Computed values

We ran r²SCAN+rVV10 on the reaction Ru(tmm)(CO)3 → Ru(tmm)(CO)2* + CO* (Ru(tmm)(CO)3 = tricarbonyl(trimethylenemethane)ruthenium) at a full inhibitor layer of imidazole (bound by imidazole → C3H3N2* + ½ H2; 4.4 per nm²), less one molecule per cell, on clean Ru(0001) surface (1.57 nm² cell) (remark: the inhibitors move aside, over an unknown barrier) and found that its shorter reacting Ru–C bond distance at the saddle point is 1.97 Å, its longer of the two Ru-C distances involved in the reaction at the transition state is 2.81 Å and its r‡(Ru–Ru) of the reacting pair is 2.79 Å.
When the reaction Ru(tmm)(CO)3 → Ru(tmm)(CO)2* + CO* (Ru(tmm)(CO)3 = tricarbonyl(trimethylenemethane)ruthenium) at a full inhibitor layer of butanethiol (bound by BuSH → C4H9S* + H*; 2.5 per nm²) on bare TiC(100) (1.21 nm² cell) is calculated with r²SCAN+rVV10 (remark: an unconfirmed saddle), the d(Ru–C) of the reacting pair at the TS is 3.05 Å and the d(C–Ti) of the reacting pair at the TS is 2.68 Å.
When the reaction Ru(tmm)(CO)3 → Ru(tmm)(CO)2* + CO* (Ru(tmm)(CO)3 = tricarbonyl(trimethylenemethane)ruthenium) at a full inhibitor layer of butanethiol (bound by BuSH → C4H9S* + ½ H2; 5.9 per nm²), less one molecule per cell, on clean Cu(100) surface (1.01 nm² cell) is calculated with r²SCAN+rVV10 (remark: the reference layer relaxed to a lower form), the d(Ru–C) of the reacting pair at the TS is 3.13 Å and the d(C–Cu) of the reacting pair at the TS is 6.67 Å.
When the reaction Ru(EtCp)2 → Ru(EtCp)* + EtCp* (Ru(EtCp)2 = bis(ethylcyclopentadienyl)ruthenium) at a full inhibitor layer of aniline (bound by aniline → C6H6N* + ½ H2; 3.0 per nm²) on clean Rh(111) surface (0.99 nm² cell) is calculated with r²SCAN+rVV10 (remark: an unconfirmed saddle; r2SCAN+rVV10's magnetism here may be an artefact; the inhibitors move aside, over an unknown barrier), the minimum reacting Ru-C separation at the transition state among 5 is 3.31 Å, the longest of the 5 reacting Ru–C distances at the transition state is 5.31 Å, the d(Ru–Rh) of the reacting pair at the TS is 3.76 Å and the d(C–Rh) of the reacting pair at the TS is 3.45 Å.